r2SCAN meta-GGA predicts that GdIrSn (P-62m) has a maximum local magnetic moment of 7.10 μB, a saturation magnetization of 1.32 T, a magnitude of the spin polarisation P at the Fermi energy of 0.0 % and a lowest energy among non-FM spin configurations, referenced to FM of 4 meV per magnetic atom.

r2SCAN meta-GGA predicts that LiLuI4 (P2/c, monoclinic) has a cell volume per atom of 38.7 Å³ per atom.

r2SCAN+rVV10 predicts that Cs2PdAs2 (Cmcm, orthorhombic) has an E_form of -0.66 eV per atom.

DFT (PBE) gives K2CrCl4 (Cmce, orthorhombic) an E_form of -1.58 eV per atom. In the lab, K2CrCl4 (phase not stated) shows a formation enthalpy of -303.6 kcal/mol, or -1.881 eV/atom.